First-principles data

| Crystal | System | Theory | Remark | Trap energy E$_{T}$ − E$_{V}$ for the 0/-2 transition, with E$_{V}$ of 4H-SiC [eV] |
|---|---|---|---|---|
| near-interface Si vacancy, SiO$_{2}$ on the polar faces of 4H SiC, model no. 3 | Si-face (0001) 4H-SiC/SiO$_{2}$ interface 1, 0.6 Å into the 4H-SiC, 3C+1O coordination | HISS | one site in one model; the defect moves or rebonds away from this site; includes a wider rearrangement of the stack; the same calculation in HSE06 missed its lab check | 2.65 |